Calculated properties

At the PBEsol level, a substitutional Zn impurity at the Al site (Zn_Al) (next to 12 Al) in NiAl₇ (Fm-3m) (1 in every 28 substituted) shows a substitution energy of 0.18 eV.
At the PBEsol level, O substituting for N (site 2 of 4) in Zr2Ti4NbN7 (R-3m) (4.76% O) shows a density of states within about 0.4 eV of the Fermi energy of 0.392 states/eV per atom.